First-principles data

Task: estimate the r²SCAN result for Sn at the Σ13 (510) symmetric tilt grain boundary about [001] in bcc Mo (solute on the Mo site 1.3 Å away from the interface plane, boundary area of 0.76 nm² per solute atom) (remark: this method missed its lab check).
Answer: segregation energy relative to a substitutional site in bulk Mo (negative = favorable segregation) -0.42 eV

Task: estimate the DLPNO-CCSD(T)/CBS//B3LYP-D4 plus ωB97M-V/SMD solvation result for breaking of the Si–O bond in the SiO₂ model compound Si(OH)₂F-OSiH₃ by the HO₂⁻ ion (its O–O bond remaining unbroken) under aqueous conditions (associative pathway, 3 additional explicit waters, etchant concentration 1 mol/L) (remark: this method missed its lab check).
Answer: maximum Gibbs energy rise from the reactants or any minimum to a later transition state at 25 °C 72.6 kJ/mol and base-10 logarithm of the per-bond Eyring rate in s⁻¹ at 25 °C and an etchant concentration of 1 mol L⁻¹ 0.1

Task: estimate the HSE06 + Boltzmann transport with a constant mean free path result for L10 ZnPt (space group P4/mmm, #123) (r²SCAN geometry) (remark: not checked against measurements).
Answer: three-axis-averaged transverse orbital Δρ/ρ(0) at Bℓ = 100 T nm (ℓ the mean free path) 0.39 %, three-axis-averaged transverse orbital Δρ/ρ(0) at Bℓ = 1000 T nm (ℓ the mean free path) 16 %, relative resistivity change from orbital motion in a longitudinal magnetic field, averaged over three axes at Bℓ = 100 T nm 0.076 % and relative resistivity change from orbital motion in a longitudinal magnetic field, averaged over three axes at Bℓ = 1000 T nm 1.7 %

Task: estimate the harmonic transition-state theory on r2SCAN+rVV10//rev-vdW-DF2 result for the reaction TaCl2* + H* → TaCl* + HCl* on Al-terminated Al3Ta(110) (remark: the same calculation in rev-vdW-DF2 missed its lab check on barriers; only an estimate, as no saddle converged).
Answer: log10 of the forward rate constant in site⁻¹ s⁻¹ at 200 °C and unit coverages -8.0, log10 of the forward rate constant in site⁻¹ s⁻¹ at 300 °C and unit coverages -4.1, log10 of the forward rate constant in site⁻¹ s⁻¹ at 400 °C and unit coverages -1.3 and log10 of the reverse rate coefficient in s⁻¹ per surface site at 300 °C, for unit coverages of the reacting species 9.9

Task: estimate the r2SCAN with a full core hole result for the mean spectrum of 8 random O atoms in amorphous In-Ga-Zn oxide (In:Ga:Zn = 1:3:6) (defect-free, quenched sample 2, 1 eV broadening, energy scale calibrated to ZnO's measured peak) (remark: not checked against measurements; a learned potential made the glass).
Answer: O K-edge peak absorption cross section (single peak) 1.04 Mb

Task: estimate the detailed balance with unit sticking on r2SCAN+rVV10//rev-vdW-DF2 result for cyclic CH₂CH₂CH₂CH₂CH₂CH₂ adsorbed on the Co(0001) surface (remark: the same calculation in rev-vdW-DF2 missed its lab check on binding energies).
Answer: log10 of the rate constant for desorption in s⁻¹ at 200 °C 8.0, log10 of the rate constant for desorption in s⁻¹ at 300 °C 9.2 and log10 of the rate constant for desorption in s⁻¹ at 400 °C 10.0

Task: estimate the harmonic transition-state theory on r2SCAN+rVV10//rev-vdW-DF2 result for the reaction SiH4* → SiH3* + H* on Ru(0001) precovered with 1.9 acac per nm² (1.59 nm² cell, acac: acetylacetonate) (remark: the same calculation in rev-vdW-DF2 missed its lab check on clean surfaces' barriers; a bond is so stretched that an adsorbate may be little more than its pieces; may be too fast, as any rise to the separated fragments isn't counted).
Answer: log10 of the reverse rate coefficient in s⁻¹ per surface site at 300 °C, for unit coverages of the reacting species 9.2

Task: estimate the transition-state theory on r2SCAN+rVV10 result for the reaction N-H* + HfCp2Me2 → N-Hf(C5H5)2Me* + CH4 (HfCp2Me2 = bis(cyclopentadienyl)dimethylhafnium) on amorphous Si₃N₄ with surface densities of 4.3 NH₂ and 4.3 NH per nm² (1.16 nm² slab cell, gas phase at 10 Pa) (remark: not checked against measurements; its edge-sharing tetrahedra may be unusually reactive; one patch of a glass that a learned potential made; the slab has a lower form).
Answer: activation energy from the local Arrhenius slope for gaseous product desorption at 250 °C 0.09 eV, log10(ν_des / s⁻¹) of the gaseous product at 250 °C 13.5 and log10(k_des/s⁻¹) of the gaseous product at 250 °C 12.7